amorphous phase of In-Ga-Zn-O with 2:1:1 cation stoichiometry, O atom (neighbours Ga at 1.89 Å (which has 3 O), Zn at 1.98 Å (4 O), In at 2.09 Å (5 O); 2.6 Å from the defect) at an O vacancy (charge 0; the missing O was bonded to 2 In and 1 Ga; nearest metals Ga at 1.6 Å, In at 1.7 Å, In at 2.2 Å, Zn at 3.8 Å and In at 3.9 Å) | r²SCAN with half a core hole (remark: such values missed their lab check; a learned potential made the glass) | O K-edge XAS onset shift vs. the same atom in the defect-free structure -1.11 eV | shift of the intensity-weighted mean energy of the O K-edge absorption vs. the same atom with the defect absent -0.29 eV
amorphous InZnO_x (In/Zn = 1/2), O atom (neighbours Zn at 1.96 Å (which has 4 O), Zn at 2.09 Å (4 O), Zn at 2.10 Å (4 O), In at 2.21 Å (5 O); 3.03 Å from the defect) at an O vacancy (charge +2; the missing O was bonded to 4 Zn; nearest metals Zn at 2.0 Å, Zn at 2.4 Å, Zn at 2.8 Å, Zn at 2.8 Å and Zn at 3.1 Å) | r²SCAN with a full core hole (remark: such values missed their lab check; a learned potential made the glass; includes a lasting rearrangement of the glass) | O K-edge XAS onset shift vs. the same atom in the defect-free structure 0.31 eV | shift of the intensity-weighted mean energy of the O K-edge absorption vs. the same atom with the defect absent -0.17 eV
amorphous phase of In-Ga-Zn-O with 1:1:4 cation stoichiometry, O atom (neighbours Zn at 1.92 Å (which has 4 O), Zn at 1.97 Å (4 O), Zn at 2.03 Å (3 O), Zn at 2.04 Å (4 O); 3.44 Å from the defect) at an O vacancy (charge 0; the missing O was bonded to 4 Zn; nearest metals Zn at 1.6 Å, Zn at 1.9 Å, Zn at 1.9 Å, Zn at 3.0 Å and In at 3.6 Å) | r²SCAN with half a core hole (remark: such values missed their lab check; a learned potential made the glass) | O K-edge XAS onset shift vs. the same atom in the defect-free structure -0.30 eV | shift of the intensity-weighted mean energy of the O K-edge absorption vs. the same atom with the defect absent -0.37 eV
amorphous phase of In-Ga-Zn-O with 1:3:6 cation stoichiometry, O atom (of a hydroxyl; neighbours Zn at 2.02 Å (which has 4 O), Zn at 2.08 Å (4 O), In at 2.46 Å (5 O); H at 0.989 Å; 0.99 Å from the defect) at interstitial H (charge +1; as a hydroxyl; nearest metals Zn at 2.2 Å, Zn at 2.4 Å, Ga at 2.4 Å, In at 2.7 Å and Zn at 2.8 Å) | r²SCAN with a full core hole (remark: such values missed their lab check; a learned potential made the glass) | O K-edge XAS onset shift vs. the same atom in the defect-free structure 1.43 eV | shift of the intensity-weighted mean energy of the O K-edge absorption vs. the same atom with the defect absent 0.83 eV
amorphous Ga-Zn oxide (Ga:Zn = 1:1), O atom (neighbours Ga at 1.81 Å (which has 4 O), Zn at 1.89 Å (4 O), Ga at 1.90 Å (3 O); 2.96 Å from the defect) at an O vacancy (charge 0; the missing O was bonded to 1 Ga and 2 Zn; nearest metals Ga at 1.5 Å, Zn at 1.8 Å, Zn at 2.1 Å, Ga at 2.8 Å and Ga at 3.3 Å) | LAK with a full core hole on r²SCAN geometries (remark: such values missed their lab check; a learned potential made the glass) | O K-edge XAS onset shift vs. the same atom in the defect-free structure -0.74 eV | shift of the intensity-weighted mean energy of the O K-edge absorption vs. the same atom with the defect absent -0.03 eV
amorphous In-Ga-Zn oxide (In:Ga:Zn = 4:1:1), O atom (neighbours Ga at 1.89 Å (which has 4 O), Ga at 1.89 Å (4 O), In at 2.27 Å (5 O), In at 2.28 Å (6 O); 2.49 Å from the defect) at an O vacancy (charge +2; the missing O was bonded to 3 In and 1 Ga; nearest metals Ga at 2.3 Å, In at 2.6 Å, In at 2.6 Å, In at 2.6 Å and Zn at 2.7 Å) | r²SCAN with a full core hole (remark: such values missed their lab check; a learned potential made the glass) | O K-edge XAS onset shift vs. the same atom in the defect-free structure -0.37 eV | shift of the intensity-weighted mean energy of the O K-edge absorption vs. the same atom with the defect absent -0.19 eV
amorphous Ga-Zn oxide (Ga:Zn = 1:2), O atom (of those within 4 Å) whose 1s level changes most at an O vacancy (charge +2) | r²SCAN with half a core hole (remark: such values missed their lab check; a learned potential made the glass; most sites include a lasting rearrangement of the glass) | shift of the O K-edge absorption threshold with respect to the same atom in the absence of the defect, maximum across 31 sites 0.79 eV | 1σ(ΔE$_{onset}$) for O K-edge absorption over 31 sites 0.44 eV | ΔE$_{onset}$ at the O K absorption edge (same atom, with defect minus without), mean over the 5 sites with 2 Ga + 1 Zn coordination 0.02 eV | ΔE$_{onset}$ at the O K absorption edge (same atom, with defect minus without), mean over the 4 sites with 2 Ga + 2 Zn coordination -0.01 eV | ΔE$_{onset}$ at the O K absorption edge (same atom, with defect minus without), mean over the 6 sites with 1 Ga + 2 Zn coordination -0.42 eV | ΔE$_{onset}$ at the O K absorption edge (same atom, with defect minus without), mean over the 10 sites with 1 Ga + 3 Zn coordination -0.02 eV
amorphous InZnO_x (In/Zn = 2/1), O atom (neighbours Zn at 1.88 Å (which has 4 O), In at 2.09 Å (5 O), In at 2.13 Å (6 O); 3.49 Å from the defect) at an O vacancy (charge +2; the missing O was bonded to 3 In; nearest metals In at 2.1 Å, In at 2.5 Å, In at 2.8 Å, Zn at 3.0 Å and Zn at 3.3 Å) | LAK with a full core hole on r²SCAN geometries (remark: such values missed their lab check; a learned potential made the glass; includes a lasting rearrangement of the glass) | O K-edge XAS onset shift vs. the same atom in the defect-free structure -0.42 eV | shift of the intensity-weighted mean energy of the O K-edge absorption vs. the same atom with the defect absent -0.19 eV